| compound | space group | theory | remark | result |
|---|---|---|---|---|
| Zn2InAl2GaO8 | Cm | MACE-MPA-0+D3(BJ) (machine-learned potential) | - | shear modulus (Hill average) 66.60 GPa; Young's modulus (Hill average) 177.7 GPa; highest zone-centre vibration of the computed cell 729.0 cm⁻¹; energy of mixing from Zn2InAl3O8 and Zn2InGa3O8 in the Cm structure 11.86 meV/atom |
| ordered Hf0.5Zr0.5N | P-6m2 | PET-MAD-S 1.6 (machine-learned potential) | - | shear modulus (Hill average) 172.2 GPa; Young's modulus (Hill average) 411.2 GPa; elastic constant C11 462.9 GPa; elastic constant C12 87.93 GPa; elastic constant C13 101.2 GPa; elastic constant C33 514.2 GPa |
| cubic cesium cadmium chloride | - | DFT (LDA) | - | shear modulus (Hill average) 18.81 GPa; Young's modulus (Hill average) 49.34 GPa; elastic constant C11 78.85 GPa; elastic constant C12 25.99 GPa; elastic constant C44 14.94 GPa; Poisson's ratio (Hill average) 0.311 |
| GaAl4As3Sb2 | R3m | DFT-PBEsol | - | shear modulus (Hill average) 33.05 GPa; Young's modulus (Hill average) 84.14 GPa; elastic constant C11 109.9 GPa; elastic constant C12 39.87 GPa; elastic constant C13 33.07 GPa; elastic constant C33 123.5 GPa |
| zinc-blende indium nitride | - | DFT-r2SCAN | - | shear modulus (Hill average) 54.79 GPa; Young's modulus (Hill average) 145.4 GPa; elastic constant C11 178.4 GPa; elastic constant C12 120.5 GPa; elastic constant C44 83.77 GPa; Poisson's ratio (Hill average) 0.327 |
| NiPdGe2 | Pmn21 | PET-OMat-S (machine-learned potential) | - | shear modulus (Hill average) 43.44 GPa; Young's modulus (Hill average) 116.5 GPa |
| TiMoN2 | P-6m2 | PET-OMAD-S (machine-learned potential) | - | shear modulus (Hill average) 194.0 GPa; Young's modulus (Hill average) 478.1 GPa; elastic constant C11 548.0 GPa; elastic constant C12 160.5 GPa; elastic constant C13 156.0 GPa; elastic constant C33 641.8 GPa |
| Na2GeS3 | Cmc21 | MACE-MPA-0 (machine-learned potential) | - | shear modulus (Hill average) 11.36 GPa; Young's modulus (Hill average) 30.02 GPa; highest zone-centre vibration of the computed cell 385.6 cm⁻¹; Poisson's ratio (Hill average) 0.321; longitudinal speed of sound in a polycrystal 4.311 km/s; transverse speed of sound in a polycrystal 2.215 km/s |
| ordered PdGe0.5Si0.5 | Pmn21 | MACE-MPA-0 (machine-learned potential) | - | shear modulus (Hill average) 48.91 GPa; Young's modulus (Hill average) 129.7 GPa |
| ordered W0.5Mo0.5N | P63/mmc | PET-MAD-S 1.6 (machine-learned potential) | - | shear modulus (Hill average) 169.4 GPa; Young's modulus (Hill average) 427.5 GPa; elastic constant C11 489.6 GPa; elastic constant C12 215.7 GPa; elastic constant C13 171.3 GPa; elastic constant C33 596.7 GPa |
| In4HfGeSi2O14 | Cm | MACE-MPA-0+D3(BJ) (machine-learned potential) | - | shear modulus (Hill average) 45.58 GPa; Young's modulus (Hill average) 120.4 GPa; highest zone-centre vibration of the computed cell 1008 cm⁻¹; energy of mixing from In2GeSiO7 and In2HfSiO7 in the Cm structure 10.72 meV/atom; Poisson's ratio (Hill average) 0.321; longitudinal speed of sound in a polycrystal 5.518 km/s |
| Cd4Zn4SeTe7 | Pm | PET-OMat-S+D3(BJ) (machine-learned potential) | - | shear modulus (Hill average) 16.73 GPa; Young's modulus (Hill average) 44.61 GPa |
| HfZr3Si4Se2S2 | I4mm | DFT-PBEsol | doubtful | shear modulus (Hill average) 82.96 GPa; Young's modulus (Hill average) 203.3 GPa; Poisson's ratio (Hill average) 0.225; longitudinal speed of sound in a polycrystal 6.088 km/s; transverse speed of sound in a polycrystal 3.625 km/s; elastic Debye temperature 462.5 K |
| ordered Ge1.5Sn1.5N4 | C2 | MACE-MPA-0 (machine-learned potential) | - | shear modulus (Hill average) 56.00 GPa; Young's modulus (Hill average) 148.9 GPa; highest zone-centre vibration of the computed cell 724.0 cm⁻¹ |
| In4AlP4As | R3m | PET-OMAD-S (machine-learned potential) | - | shear modulus (Hill average) 30.38 GPa; Young's modulus (Hill average) 78.76 GPa; elastic constant C11 110.9 GPa; elastic constant C12 44.00 GPa; elastic constant C13 37.09 GPa; elastic constant C33 122.2 GPa |
| GaAl2AsP2 | Imm2 | MACE-MPA-0+D3(BJ) (machine-learned potential) | - | shear modulus (Hill average) 41.33 GPa; Young's modulus (Hill average) 108.0 GPa; energy of mixing from GaAl2P3 and GaAl2As3 in the Imm2 structure -2.630 meV/atom |